[LAK on r2SCAN geometries] a-In–Ga–Zn–O with cation ratio In:Ga:Zn = 2:1:2, In atom (neighbours O at 2.04, 2.12, 2.13, 2.20 and 2.31 Å; nearest metal Zn at 3.18 Å; 4.33 Å from the defect) at interstitial H (charge 0; as H on metal; nearest metals Zn at 1.7 Å, Zn at 2.0 Å, In at 3.1 Å, Ga at 3.1 Å and Zn at 3.3 Å) (remark: a learned potential made the glass; the structure isn't a minimum in HSE06; this form is never the stable one in HSE06): s-orbital spin population in the atom's PAW sphere = -0.002 electrons, l = 1 projected spin population in the atom's PAW augmentation sphere = 0.000 electrons, on-site d spin population (PAW sphere) = 0.002 electrons
[r2SCAN] amorphous indium-zinc oxide (2:1 In:Zn), In atom (neighbours O at 2.02, 2.04, 2.29, 2.30 and 2.31 Å; nearest metal Zn at 3.11 Å; 5.12 Å from the defect) at an O vacancy holding one H (charge 0; as H on metal; the missing O was bonded to 3 In; nearest metals In at 1.7 Å, Zn at 2.4 Å, In at 2.5 Å, Zn at 2.5 Å and Zn at 3.2 Å) (remark: a learned potential made the glass; the structure isn't a minimum in HSE06; it may ionize in a larger cell; this form is never the stable one in HSE06): s-orbital spin population in the atom's PAW sphere = 0.001 electrons, l = 1 projected spin population in the atom's PAW augmentation sphere = 0.000 electrons, on-site d spin population (PAW sphere) = 0.000 electrons
[r2SCAN] a-In–Ga–Zn–O with cation ratio In:Ga:Zn = 5:1:6, O atom (neighbours Ga at 1.84 Å (which has 4 O), Zn at 1.95 Å (3 O), In at 2.10 Å (5 O); 2.49 Å from the defect) at an O vacancy holding two H (charge +1; as two H on metals; the missing O was bonded to 4 Zn; nearest metals Zn at 1.8 Å, Zn at 1.9 Å, Zn at 1.9 Å, Zn at 2.1 Å and Ga at 3.5 Å) (remark: a learned potential made the glass; the structure isn't a minimum in HSE06; this form is never the stable one in HSE06): s-orbital spin population in the atom's PAW sphere = 0.002 electrons, l = 1 projected spin population in the atom's PAW augmentation sphere = 0.030 electrons
[LAK on r2SCAN geometries] melt-quenched amorphous InGaZnO4 (quench rate 3 K/ps), Zn atom (neighbours O at 1.87, 1.87 and 2.08 Å; nearest metal Zn at 2.92 Å; 2.12 Å from the defect) at an O vacancy (charge +1; the missing O was bonded to 1 Ga and 2 Zn; nearest metals Ga at 1.8 Å, Zn at 2.1 Å, Zn at 2.1 Å, Zn at 3.2 Å and Zn at 3.5 Å) (remark: a learned potential made the glass; this form is never the stable one in HSE06): s-orbital spin population in the atom's PAW sphere = -0.003 electrons, l = 1 projected spin population in the atom's PAW augmentation sphere = 0.007 electrons, on-site d spin population (PAW sphere) = 0.021 electrons
[r2SCAN] a-In–Ga–Zn–O with cation ratio In:Ga:Zn = 3:2:1, O atom (neighbours Zn at 2.03 Å (which has 4 O), In at 2.19 Å (4 O), In at 2.21 Å (5 O), In at 2.23 Å (5 O); 3.51 Å from the defect) at an O vacancy (charge +1; the missing O was bonded to 3 In; nearest metals In at 2.1 Å, In at 2.2 Å, In at 2.3 Å, Ga at 3.0 Å and Ga at 3.4 Å) (remark: a learned potential made the glass; it may ionize in a larger cell; this form is never the stable one in HSE06): s-orbital spin population in the atom's PAW sphere = 0.006 electrons, l = 1 projected spin population in the atom's PAW augmentation sphere = 0.035 electrons
[HSE06 on r2SCAN geometries] amorphous indium-gallium oxide (2:1 In:Ga), In atom (neighbours O at 2.12, 2.18, 2.26, 2.27, 2.31 and 2.37 Å; nearest metal In at 3.26 Å; 5.87 Å from the defect) at an O vacancy holding one H (charge 0; as H on metal; the missing O was bonded to 2 In and 1 Ga; nearest metals Ga at 1.9 Å, In at 2.2 Å, In at 2.3 Å, In at 3.4 Å and In at 3.5 Å) (remark: a learned potential made the glass; this form is never the stable one in HSE06): s-orbital spin population in the atom's PAW sphere = 0.002 electrons, l = 1 projected spin population in the atom's PAW augmentation sphere = 0.001 electrons, on-site d spin population (PAW sphere) = 0.000 electrons
[LAK on r2SCAN geometries] a-In–Ga–Zn–O with cation ratio In:Ga:Zn = 1:2:1, O atom (neighbours Ga at 1.86 Å (which has 3 O), Ga at 1.95 Å (4 O), In at 2.16 Å (5 O); 1.93 Å from the defect) at an O vacancy holding one H (charge 0; as H on metal; the missing O was bonded to 1 In, 1 Ga and 1 Zn; nearest metals In at 2.0 Å, Zn at 2.1 Å, Ga at 2.5 Å, Ga at 3.2 Å and Zn at 3.5 Å) (remark: a learned potential made the glass; this form is never the stable one in HSE06): s-orbital spin population in the atom's PAW sphere = 0.004 electrons, l = 1 projected spin population in the atom's PAW augmentation sphere = 0.070 electrons
[r2SCAN] amorphous gallium-zinc oxide (5:1 Ga:Zn), H atom (neighbours Ga at 1.67 Å (which has 4 O), Ga at 1.94 Å (4 O); nearest O at 2.43 and 2.52 Å) at an O vacancy holding two H (charge +1; as one H on metal and a hydroxyl; the missing O was bonded to 3 Ga; nearest metals Ga at 1.8 Å, Ga at 1.9 Å, Ga at 2.3 Å, Zn at 2.8 Å and Ga at 3.0 Å) (remark: a learned potential made the glass; this form is never the stable one in HSE06): s-orbital spin population in the atom's PAW sphere = 0.005 electrons
[LAK on r2SCAN geometries] amorphous In-Ga oxide (In:Ga = 1:2), In atom (neighbours O at 2.10, 2.11, 2.12, 2.14 and 2.15 Å; nearest metal Ga at 2.93 Å; 4.26 Å from the defect) at an O vacancy holding two H (charge +1; as two H on metals; the missing O was bonded to 1 In and 2 Ga; nearest metals Ga at 1.8 Å, In at 2.4 Å, In at 3.1 Å, Ga at 3.3 Å and Ga at 3.4 Å) (remark: a learned potential made the glass; this form is never the stable one in HSE06): s-orbital spin population in the atom's PAW sphere = 0.001 electrons, l = 1 projected spin population in the atom's PAW augmentation sphere = 0.001 electrons, on-site d spin population (PAW sphere) = 0.001 electrons
[HSE06 on r2SCAN geometries] amorphous gallium-zinc oxide (1:5 Ga:Zn), Zn atom (neighbours O at 1.91, 2.01, 2.03 and 2.06 Å; nearest metal Zn at 2.74 Å; 5.19 Å from the defect) at an O vacancy (charge +1; the missing O was bonded to 4 Zn; nearest metals Zn at 1.6 Å, Zn at 2.1 Å, Zn at 2.7 Å, Zn at 2.7 Å and Ga at 3.2 Å) (remark: a learned potential made the glass; this form is never the stable one in HSE06): s-orbital spin population in the atom's PAW sphere = 0.002 electrons, l = 1 projected spin population in the atom's PAW augmentation sphere = 0.001 electrons, on-site d spin population (PAW sphere) = 0.001 electrons
[LAK on r2SCAN geometries] amorphous form of In2O3, In atom (neighbours O at 2.10, 2.14, 2.20, 2.21 and 2.32 Å; nearest metal In at 3.25 Å; 4.85 Å from the defect) at an O vacancy (charge +1; the missing O was bonded to 4 In; nearest metals In at 1.9 Å, In at 2.2 Å, In at 2.2 Å, In at 2.7 Å and In at 4.0 Å) (remark: a learned potential made the glass; it may ionize in a larger cell; this form is never the stable one in HSE06): s-orbital spin population in the atom's PAW sphere = 0.003 electrons, l = 1 projected spin population in the atom's PAW augmentation sphere = 0.001 electrons, on-site d spin population (PAW sphere) = 0.001 electrons
[LAK on r2SCAN geometries] amorphous gallium-zinc oxide (2:1 Ga:Zn), O atom (neighbours Ga at 1.83 Å (which has 3 O), Ga at 1.86 Å (4 O), Zn at 2.07 Å (4 O); 2.69 Å from the defect) at an O vacancy (charge +1; the missing O was bonded to 3 Ga; nearest metals Ga at 1.6 Å, Ga at 1.9 Å, Ga at 2.2 Å, Zn at 3.4 Å and Ga at 3.5 Å) (remark: a learned potential made the glass; this form is never the stable one in HSE06): s-orbital spin population in the atom's PAW sphere = 0.005 electrons, l = 1 projected spin population in the atom's PAW augmentation sphere = 0.078 electrons
[r2SCAN] amorphous In-Ga-Zn oxide (In:Ga:Zn = 2:3:1), O atom (neighbours Ga at 1.96 Å (which has 3 O), Zn at 1.97 Å (4 O), Ga at 2.03 Å (5 O), In at 2.19 Å (5 O); 2.45 Å from the defect) at an O vacancy (charge +1; the missing O was bonded to 1 In and 2 Ga; nearest metals Ga at 1.8 Å, In at 2.3 Å, Ga at 2.6 Å, Ga at 3.4 Å and Ga at 3.8 Å) (remark: a learned potential made the glass; this form is never the stable one in HSE06): s-orbital spin population in the atom's PAW sphere = 0.017 electrons, l = 1 projected spin population in the atom's PAW augmentation sphere = 0.063 electrons
[HSE06 on r2SCAN geometries] a-In–Ga–Zn–O with cation ratio In:Ga:Zn = 1:4:1, In atom (neighbours O at 2.04, 2.08, 2.15, 2.19 and 2.38 Å; nearest metal Ga at 3.11 Å; 4.35 Å from the defect) at an O vacancy (charge +1; the missing O was bonded to 1 In and 2 Ga; nearest metals Ga at 1.8 Å, Ga at 1.9 Å, In at 2.2 Å, Ga at 3.0 Å and Ga at 3.2 Å) (remark: a learned potential made the glass; this form is never the stable one in HSE06): s-orbital spin population in the atom's PAW sphere = 0.002 electrons, l = 1 projected spin population in the atom's PAW augmentation sphere = 0.000 electrons, on-site d spin population (PAW sphere) = 0.000 electrons
[LAK on r2SCAN geometries] amorphous indium-gallium oxide (1:1 In:Ga), In atom (neighbours O at 2.14, 2.15, 2.16, 2.18, 2.18 and 2.24 Å; nearest metal Ga at 3.04 Å; 4.72 Å from the defect) at an O vacancy (charge +1; the missing O was bonded to 2 In and 1 Ga; nearest metals Ga at 1.7 Å, In at 1.9 Å, In at 2.7 Å, Ga at 3.1 Å and Ga at 3.2 Å) (remark: a learned potential made the glass; this form is never the stable one in HSE06): s-orbital spin population in the atom's PAW sphere = 0.002 electrons, l = 1 projected spin population in the atom's PAW augmentation sphere = 0.002 electrons, on-site d spin population (PAW sphere) = 0.001 electrons
[HSE06 on r2SCAN geometries] a-In–Ga–Zn–O with cation ratio In:Ga:Zn = 1:3:2, O atom (neighbours Ga at 1.87 Å (which has 4 O), Ga at 1.95 Å (5 O), In at 2.25 Å (5 O); H at 2.21 Å; 2.21 Å from the defect) at interstitial H (charge 0; as H on metal; nearest metals Zn at 1.9 Å, In at 2.2 Å, Ga at 2.2 Å, Ga at 3.1 Å and Ga at 3.3 Å) (remark: a learned potential made the glass; the structure isn't a minimum in HSE06; this form is never the stable one in HSE06): s-orbital spin population in the atom's PAW sphere = 0.006 electrons, l = 1 projected spin population in the atom's PAW augmentation sphere = 0.112 electrons
[LAK on r2SCAN geometries] a-In–Ga–Zn–O with cation ratio In:Ga:Zn = 1:3:6, Zn atom (neighbours O at 1.91, 1.94 and 1.95 Å; nearest metal Ga at 3.03 Å; 2.52 Å from the defect) at an O vacancy holding one H (charge 0; as H on metal; the missing O was bonded to 1 In and 2 Zn; nearest metals Zn at 1.8 Å, In at 2.2 Å, Zn at 2.5 Å, Zn at 2.8 Å and Zn at 3.0 Å) (remark: a learned potential made the glass; it may ionize in a larger cell; this form is never the stable one in HSE06): s-orbital spin population in the atom's PAW sphere = 0.025 electrons, l = 1 projected spin population in the atom's PAW augmentation sphere = 0.027 electrons, on-site d spin population (PAW sphere) = 0.009 electrons
[r2SCAN] amorphous In-Ga-Zn oxide (In:Ga:Zn = 1:1:2), In atom (neighbours O at 2.07, 2.12, 2.16, 2.26 and 2.40 Å; nearest metal Ga at 2.85 Å; 2.25 Å from the defect) at an O vacancy (charge +1; the missing O was bonded to 1 In and 2 Ga; nearest metals Ga at 1.8 Å, In at 2.3 Å, Ga at 3.0 Å, Zn at 3.1 Å and Ga at 3.4 Å) (remark: a learned potential made the glass; it may ionize in a larger cell; this form is never the stable one in HSE06): s-orbital spin population in the atom's PAW sphere = 0.035 electrons, l = 1 projected spin population in the atom's PAW augmentation sphere = 0.024 electrons, on-site d spin population (PAW sphere) = 0.009 electrons
[LAK on r2SCAN geometries] a-In–Ga–Zn–O with cation ratio In:Ga:Zn = 4:2:3, O atom (neighbours Zn at 1.99 Å (which has 4 O), Zn at 2.00 Å (4 O), In at 2.10 Å (4 O), In at 2.21 Å (4 O); 2.78 Å from the defect) at an O vacancy (charge +1; the missing O was bonded to 2 In and 1 Zn; nearest metals In at 2.0 Å, Zn at 2.1 Å, In at 2.2 Å, Ga at 3.5 Å and In at 3.5 Å) (remark: a learned potential made the glass; it may ionize in a larger cell; this form is never the stable one in HSE06): s-orbital spin population in the atom's PAW sphere = 0.015 electrons, l = 1 projected spin population in the atom's PAW augmentation sphere = 0.089 electrons
[LAK on r2SCAN geometries] amorphous Ga-Zn oxide (Ga:Zn = 1:1), Zn atom (neighbours O at 1.94, 2.01 and 2.35 Å; nearest metal Zn at 2.74 Å; 2.86 Å from the defect) with the most spin in its sphere at an O vacancy holding one H (charge 0; as H on metal; the missing O was bonded to 1 Ga and 3 Zn; nearest metals Ga at 1.9 Å, Zn at 2.4 Å, Zn at 2.6 Å, Ga at 2.8 Å and Zn at 2.9 Å) (remark: a learned potential made the glass; this form is never the stable one in HSE06): s-orbital spin population in the atom's PAW sphere = 0.078 electrons, l = 1 projected spin population in the atom's PAW augmentation sphere = 0.056 electrons, on-site d spin population (PAW sphere) = 0.002 electrons
[HSE06 on r2SCAN geometries] a-In–Ga–Zn–O with cation ratio In:Ga:Zn = 4:1:1, Ga atom (neighbours O at 1.79, 1.82 and 1.87 Å; nearest metal Zn at 2.74 Å; 1.77 Å from the defect) with the most spin in its sphere at an O vacancy (charge +1; the missing O was bonded to 1 In, 1 Ga and 2 Zn; nearest metals Ga at 1.8 Å, In at 2.3 Å, Zn at 2.3 Å, Zn at 2.5 Å and Zn at 3.4 Å) (remark: a learned potential made the glass; it may ionize in a larger cell; this form is never the stable one in HSE06): s-orbital spin population in the atom's PAW sphere = 0.082 electrons, l = 1 projected spin population in the atom's PAW augmentation sphere = 0.099 electrons, on-site d spin population (PAW sphere) = 0.008 electrons
[r2SCAN] amorphous indium-gallium oxide (1:5 In:Ga), Ga atom (neighbours O at 1.83, 1.84, 1.85 and 1.85 Å; nearest metal Ga at 2.85 Å; 4.64 Å from the defect) at an O vacancy (charge +1; the missing O was bonded to 3 Ga; nearest metals Ga at 1.7 Å, Ga at 1.8 Å, Ga at 2.3 Å, Ga at 2.7 Å and Ga at 3.4 Å) (remark: a learned potential made the glass; the structure isn't a minimum in HSE06; this form is never the stable one in HSE06): s-orbital spin population in the atom's PAW sphere = 0.003 electrons, l = 1 projected spin population in the atom's PAW augmentation sphere = 0.003 electrons, on-site d spin population (PAW sphere) = 0.000 electrons
[HSE06 on r2SCAN geometries] a-In–Ga–Zn–O with cation ratio In:Ga:Zn = 3:1:2, O atom (neighbours Zn at 2.02 Å (which has 5 O), Zn at 2.06 Å (5 O), In at 2.11 Å (4 O), In at 2.16 Å (6 O); 2.62 Å from the defect) at interstitial H (charge 0; as H on metal; nearest metals Zn at 1.9 Å, In at 2.0 Å, Ga at 2.6 Å, In at 2.9 Å and Zn at 3.0 Å) (remark: a learned potential made the glass; the structure isn't a minimum in HSE06; this form is never the stable one in HSE06): s-orbital spin population in the atom's PAW sphere = 0.003 electrons, l = 1 projected spin population in the atom's PAW augmentation sphere = 0.123 electrons
[LAK on r2SCAN geometries] a-In–Ga–Zn–O with cation ratio In:Ga:Zn = 1:1:4, In atom (neighbours O at 2.11, 2.11, 2.12, 2.14 and 2.17 Å; nearest metal In at 3.15 Å; 3.03 Å from the defect) at an O vacancy (charge +1; the missing O was bonded to 1 In and 2 Zn; nearest metals Zn at 1.8 Å, In at 1.9 Å, Zn at 1.9 Å, Zn at 2.9 Å and In at 3.0 Å) (remark: a learned potential made the glass; this form is never the stable one in HSE06): s-orbital spin population in the atom's PAW sphere = -0.001 electrons, l = 1 projected spin population in the atom's PAW augmentation sphere = -0.001 electrons, on-site d spin population (PAW sphere) = 0.000 electrons
[LAK on r2SCAN geometries] amorphous indium-zinc oxide (5:1 In:Zn), In atom (neighbours O at 2.01, 2.11, 2.12, 2.14 and 2.21 Å; nearest metal In at 3.15 Å; 5.15 Å from the defect) at an O vacancy (charge +1; the missing O was bonded to 1 In and 2 Zn; nearest metals Zn at 1.8 Å, In at 2.0 Å, Zn at 2.3 Å, In at 3.1 Å and In at 3.6 Å) (remark: a learned potential made the glass; it may ionize in a larger cell; this form is never the stable one in HSE06): s-orbital spin population in the atom's PAW sphere = 0.002 electrons, l = 1 projected spin population in the atom's PAW augmentation sphere = 0.002 electrons, on-site d spin population (PAW sphere) = 0.001 electrons
[LAK on r2SCAN geometries] amorphous gallium-zinc oxide (1:2 Ga:Zn), O atom (neighbours Ga at 1.82 Å (which has 3 O), Zn at 1.95 Å (5 O), Zn at 1.96 Å (4 O); 3.78 Å from the defect) at interstitial H (charge 0; as a hydroxyl; nearest metals Ga at 2.4 Å, Zn at 2.5 Å, Ga at 2.6 Å, Zn at 2.7 Å and Zn at 2.8 Å) (remark: a learned potential made the glass; this form is never the stable one in HSE06): s-orbital spin population in the atom's PAW sphere = 0.008 electrons, l = 1 projected spin population in the atom's PAW augmentation sphere = 0.071 electrons
[HSE06 on r2SCAN geometries] amorphous form of Ga2O3, H atom (neighbours Ga at 1.79 Å (which has 4 O); nearest O at 1.94 and 2.21 Å) at interstitial H (charge 0; as H on metal; nearest metals Ga at 1.8 Å, Ga at 2.5 Å, Ga at 2.5 Å, Ga at 2.8 Å and Ga at 3.0 Å) (remark: a learned potential made the glass; this form is never the stable one in HSE06): s-orbital spin population in the atom's PAW sphere = 0.244 electrons
[HSE06 on r2SCAN geometries] amorphous indium-zinc oxide (1:5 In:Zn), In atom (neighbours O at 2.13, 2.13, 2.14 and 2.24 Å; nearest metal Zn at 2.81 Å; 2.28 Å from the defect) with the most spin in its sphere at an O vacancy holding one H (charge 0; as H on metal; the missing O was bonded to 2 In and 1 Zn; nearest metals In at 2.3 Å, Zn at 2.5 Å, Zn at 2.6 Å, In at 2.7 Å and In at 2.8 Å) (remark: a learned potential made the glass; the structure isn't a minimum in HSE06; this form is never the stable one in HSE06): s-orbital spin population in the atom's PAW sphere = 0.095 electrons, l = 1 projected spin population in the atom's PAW augmentation sphere = 0.091 electrons, on-site d spin population (PAW sphere) = 0.010 electrons
[LAK on r2SCAN geometries] amorphous indium-zinc oxide (1:2 In:Zn), O atom (neighbours Zn at 2.05 Å (which has 4 O), In at 2.12 Å (5 O), In at 2.12 Å (6 O), Zn at 2.16 Å (5 O); 2.39 Å from the defect) at an O vacancy holding two H (charge +1; as two H on metals; the missing O was bonded to 2 In and 2 Zn; nearest metals Zn at 1.9 Å, In at 2.1 Å, In at 2.3 Å, Zn at 3.0 Å and Zn at 3.4 Å) (remark: a learned potential made the glass; this form is never the stable one in HSE06): s-orbital spin population in the atom's PAW sphere = 0.004 electrons, l = 1 projected spin population in the atom's PAW augmentation sphere = 0.088 electrons